Computed values

Compound & Symmetry & Theory & Result \\
\hline
BaZrP2 & R-3m & r²SCAN+rVV10 & elastic constant C11 129 GPa; elastic constant C12 36.8 GPa; elastic constant C13 53.6 GPa; elastic constant C33 157 GPa; elastic constant C44 62.9 GPa; elastic constant C14 23.8 GPa \\
TiNb5Rh6 & Immm & r²SCAN & C_abs/V of a small sphere in water (400–700 nm) 10 μm²/μm³; C_abs/V of a small sphere in water (700–1350 nm) 3.1 μm²/μm³ \\
ZrFeCo2 & R-3m & r²SCAN & Co-site Vzz 5.29 ×10²¹ V/m²; EFG asymmetry (Co) 0.56; size of the Co NMR quadrupolar coupling CQ 53.8 MHz; highest ν_NQR(Co) 11.1 MHz \\
Ag1 Nb1 Pd14 & P4/mmm, no. 123 & r²SCAN & volume per atom 15.2 Å3/atom \\